Simulation summary

[RS-DDH] K3LaBr6 [C2/m]: computed E_gap = 7.15 eV
[M06-2X] K5InO4 [P2/m]: computed E_gap = 2.45 eV
[HSEsol+SOC] MgTi2Zn [P4mm]: computed E_gap = 0.00 eV
[MN15] InGa3Te3S [P3m1], -2% biaxial strain in the (0001) plane: computed E_gap = 2.59 eV